Compound & Symmetry & System & Functional & Remark & Change in fault energy per 1% of sites, estimated for a dilute random solid solution [mJ/m²] \\
\hline
copper (Cu) & #225 & Hf substituting for Cu at an intrinsic stacking fault (ISF) on (111) & r²SCAN & this method missed its lab check & -3.5 \\
aluminum (Al) & #225 & Ti replacing Al at the coherent twin interface with (111) twin plane & r²SCAN (VASP) & this method missed its lab check; the reference site may not be converged; no larger than its uncertainty & 5.0 \\
ruthenium (Ru) & #194 & rhodium on a ruthenium site at an I1-type (0001) stacking fault & r²SCAN & this method missed its lab check; the reference site may not be converged & -3.9 \\